surface reaction cyclo[C(O)CCHCHCHCH](ads) → cyclo[C(O)CCCHCHCH](ads) + H(ads) on Ir(100) / optB88-vdW//rev-vdW-DF2 (remark: not checked against measurements) / reaction energy (each species adsorbed separately) -0.10 eV
reaction Rh(acac)(cod)* → Rh(cyclo[CCH2CH2CHCHCH2CH2CH])(acac)* + H* on Rh(100), acac: acetylacetonate, cod: 1,5-cyclooctadiene / RPBE//rev-vdW-DF2 (remark: this method puts whole depositions too far uphill) / reaction energy (each species adsorbed separately) -0.36 eV